Calculated properties

Q: What does r²SCAN give for TaPt5Zn (No. 123)?
A: The atomic volume is 16 Å3/atom.

Q: What does r²SCAN give for TlAuS2 (No. 127)?
A: The atomic volume is 25 Å3/atom.

Q: What does r²SCAN give for RaSnO3 (No. 194)?
A: The atomic volume is 16 Å3/atom.

Q: What does r²SCAN give for VSn3 (No. 136)?
A: The atomic volume is 24 Å3/atom.